crystal; symmetry; system; theory; remark; result
bare monoclinic HfO2(001); -; "surface Hf atom (bonded to 6 O; 0.9 Å below the adsorbate-free surface's top heavy atom) beside reacted Si2H6 (split into H5Si2 (on Hf and O) and H (on Hf)), coverage 0.95 per nm²"; PBEsol ΔSCF on r²SCAN+rVV10 geometries; "its lab check passed, but had no case like this; the surface is metastable, as it has a lower form; its calibration, in a metal, may not carry over; other products may be lower; less sure for a transition metal in a compound"; Hf 4f7/2 binding energy (referenced to the vacuum level of the adsorbate-free surface, calibrated to one measured line) 21.73 eV
SiHCl3* → SiCl3* + H* reaction on Ni-precovered (22.9 Ni/nm²), Ni-terminated δ-Ni2Si(100) with axes b < a < c; -; supercell area of 1.05 nm²; harmonic transition-state theory on rev-vdW-DF2; "this method missed its lab check on clean surfaces' barriers; an adsorbed state may be short-lived; it may split as it lands; the saddle is mainly another motion than the bond's breaking; may be too fast, as any rise to the separated fragments isn't counted"; "log10 of the forward rate constant in s⁻¹ at 200 °C 12.4; log10 of the forward rate constant in s⁻¹ at 300 °C 12.4; log10 of the forward rate constant in s⁻¹ at 400 °C 12.4"
AlIr; Pm-3m, cubic; Au_{Ir} center; optB86b-vdW on r²SCAN geometries; not checked against measurements; dissolution energy of Au with elemental bulk Au and Ir as reference states 2.06 eV
B substituting for Si at the Σ5 (310)[001] symmetric tilt grain boundary in diamond-cubic Si; -; charge state 0, one solute atom per 0.94 nm²; DD-PBE0; "not checked against measurements; a carrier is delocalized, so it depends on the cell's size; its electronic state is unsure"; impurity segregation energy from substitutional solution in bulk silicon, energetically most favourable site (negative if bound) -0.11 eV